| crystal | symmetry | case | method | mean electron effective mass [m_e] |
|---|---|---|---|---|
| ScCu2GaO4 | P-3m1 | at 6 GPa | DFT (PBE) | 0.47 |
| Ge$_2$ZrHfO$_6$ | Amm2, orthorhombic | constrained to the Ge$_2$ZrTiO$_6$ lattice | SCAN | 0.53 |
| Al$_4$TeSe$_2$S | - | freestanding sheet | r2SCAN meta-GGA | 0.44 |
| AlGa$_3$P$_4$ | Amm2, orthorhombic | ε$_{biax}$ = -1% in the (001) plane | PBEsol+D3 | 0.32 |